The (11-20) surface of CaLa2Ir in R-3m (8.3 Å film) was studied in optB88-vdW (remark: doubtful: it includes the strain energy of another functional's geometry), where its surface energy per unit area equals 1.05 J/m2.
The (110) surface of PdNiSb in F-43m (4.1 Å film) was studied in HSE06 hybrid DFT, where its electronic density of states near the Fermi level (within about 0.2 eV) equals 0.344 states/eV per atom.
Within r2SCAN meta-GGA, the point defect W_Pt in fluorite-type platinum dialuminide in No. 225 (site fraction 1/8) is found to have a lattice parameter along the a axis of 5.930 Å, a mean distance between the dopant and its 8 nearest neighbours of 2.596 Å and a relative variation of the volume per atom of 1.337 %.
Sb substituting for Ti in D022 TiAl3 in I4/mmm (20% Sb) was studied in rMS-RPBEl, where its electronic density of states near the Fermi level (within about 0.4 eV) equals 0.409 states/eV per atom.
Within DFT (PBEsol), the point defect Ge_Si (site 2 of 5) in SnSi₄ in No. 8 (site fraction 1/24) is found to have a substitution energy E_sub of 0.02 eV.
La₄Zn₃Ga in No. 166 was studied in DFT (PBEsol), where its second-order elastic constant C33 equals 106.2 GPa, its second-order elastic constant C44 equals 23.42 GPa, its Hill-averaged Poisson ratio equals 0.283, its aggregate compressional wave velocity VP equals 3.652 km s⁻¹, its polycrystalline transverse sound velocity equals 2.008 km s⁻¹ and its ΘD (elastic) equals 227.3 K.
Within DFT-LDA, the (11-20) surface of HgSnS in P3m1 (9.9 Å film) (remark: doubtful: it includes the strain energy of another functional's geometry) is found to have a surface energy per unit area of 0.24 J/m2.
Within r2SCAN meta-GGA, CoPtNi₂ in No. 99 is found to have an electronic density of states near the Fermi level (within about 0.4 eV) of 1.055 states/eV per atom, a spin polarisation near the Fermi level of -68.03 % and a largest local spin magnetic moment μ_spin of 2.056 Bohr magnetons.
Within r2SCAN meta-GGA, a neutral Pb-on-Te antisite (site 2 of 3) in Pb7STe6 in P-1 (28-atom cell, from the pure elements) is found to have a formation energy of 2.40 eV.
Within WC, Sr₂RuH₆ in No. 225 is found to have a bulk modulus B of 54 GPa.
The point defect Ga_Cd (site 1 of 2) in CdZnS₂ in No. 8 (site fraction 1/8) was studied in HSE06 hybrid DFT (remark: doubtful: it includes the strain energy of another functional's geometry), where its substitution energy E_sub equals 1.42 eV.
Within PBEsol+DMFT, gupeiite (triiron silicide) is found to have a maximum dynamically screened moment of a d shell in the paramagnetic state of 2.300 Bohr magnetons and a largest instantaneous d-shell magnetic moment of 2.578 Bohr magnetons.
Within MACE-MPA-0 (machine-learned potential), Ga substituting for Zn (site 2 of 5) in MgZn5Te6 in P3m1 (1 in 15) is found to have a substitution energy E_sub of 0.54 eV.
Within DFT (PBEsol), Ni₃Ga in No. 221 is found to have a V/N of 11.0 A^3/atom.
The point defect Au_Zr× in Heusler ZrAu₂In (supercell of 32 atoms) was studied in DFT (PBEsol), where its electronic density of states near the Fermi level (within about 0.4 eV) equals 0.377 states/eV per atom.
Within DFT (PBEsol), the (010) surface of ZrTi3N2 in Amm2 (3.5 Å film) is found to have a surface energy per unit area of 2.35 J/m2.